r2SCAN run on rhombohedral Ga₇Ni₂La₃ [R3̄m] finished: color coordinate L* = 82, a* = -2, CIELAB b* (+ yellow, − blue) = 4, C* (CIELAB color) = 4
r2SCAN run on orthorhombic GaMgLa [Pnma] finished: color coordinate L* = 80, a* = -2, CIELAB b* (+ yellow, − blue) = -1, C* (CIELAB color) = 2